Simulation summary

formula & system & method & remark & Arrhenius parameter E$_a$ for the rate constant from the adsorbed state at 400 °C [eV] & log10 A (s⁻¹), reaction from the adsorbed state, 400 °C & log10 of the first-order rate constant for reaction of the adsorbed species, in s⁻¹, at 400 °C & log10 of the reverse rate constant in s⁻¹ at 400 °C & log10 γ (γ = reaction probability per collision) at 400 °C \\
\hline
amorphous SiO2 with 4.1 OH per nm² & reaction [CHO2]* + MoCl5 → Cl* + [CHO2]MoCl4 at a full inhibitor layer of HCOOH (bound by HCOOH + OH* → CHO2* + H2O; 4.1 per nm²), 1.45 nm² cell, gas at 10 Pa & transition-state theory on r2SCAN+rVV10 & not checked against measurements; an unconfirmed saddle; one patch of a glass that a learned potential made; the slab has a lower form; with estimated vibrations & 1.25 & 13.2 & 3.8 & 7.2 & -7.1 \\